Q: What does PBEsol+SOC give for the zirconium vanadium oxide ZrVO4 (space group Pc)?
A: The density of states within about 0.4 eV of the Fermi level is 0.352 states/eV per atom, the largest spin moment on one atom is 0.975 μB and the largest orbital moment on one atom, in size is 0.034 μB.